Calculations on MoReS3Se (P3m1) with PBE+D3(BJ) yield a density of states within about 0.2 eV of the Fermi level of 0.515 states/eV per atom, a spin polarisation near the Fermi level of 15.04 % and a largest spin moment on one atom of 0.379 μB. Calculations on the La-Ag-Pb-Ga compound La2Ag4PbGa (R-3m) with PBEsol yield a density of states within about 0.2 eV of the Fermi level of 0.289 states/eV per atom. Calculations on the Ta-Cu compound TaCu (R-3m) with PBEsol yield a density of states within about 0.2 eV of the Fermi level of 0.761 states/eV per atom and a mean Fermi velocity of 5.419 10⁵ m/s. With PBE+D2, we obtain for WC-type molybdenum phosphide a density of states within about 0.2 eV of the Fermi level of 0.399 states/eV per atom and a mean Fermi velocity of 6.098 10⁵ m/s. With PBE, we obtain for ZrTaSiGe (Pmn2_1) (in the TiTaSiGe lattice) a density of states within about 0.2 eV of the Fermi level of 0.487 states/eV per atom. With optB88-vdW, we obtain for IrO2 (P42/mnm) (-2% biaxial strain in the (110) plane) a density of states within about 0.2 eV of the Fermi level of 0.477 states/eV per atom. With optB88-vdW, we obtain for 2H-niobium diselenide a density of states within about 0.2 eV of the Fermi level of 0.919 states/eV per atom. Calculations on Ta2NbCN2 (Pm) (biaxial ε_∥ = -1.5%, (100) plane) with LDA yield a density of states within about 0.2 eV of the Fermi level of 0.226 states/eV per atom. With BLYP, we obtain for SiC (silicon carbide) (Pmma) a density of states within about 0.2 eV of the Fermi level of 0.253 states/eV per atom and a mean Fermi velocity of 7.355 10⁵ m/s. With PBE, we obtain for a sheet of NiFI a density of states within about 0.2 eV of the Fermi level of 0.361 states/eV per atom, a spin polarisation near the Fermi level of -31.74 % and a largest spin moment on one atom of 1.345 μB. Calculations on beta-brass (CuZn) (Pm-3m) with LAK yield a density of states within about 0.2 eV of the Fermi level of 0.235 states/eV per atom and a mean Fermi velocity of 13.96 10⁵ m/s. Calculations on TaMoS2Te2 (P-6m2) (-0.8% [0001] uniaxial strain) with vdW-DF-cx yield a density of states within about 0.2 eV of the Fermi level of 0.786 states/eV per atom, an energy relative to the unstrained cell of 0.426 meV/atom and a uniaxial stress, positive in tension of -0.508 GPa.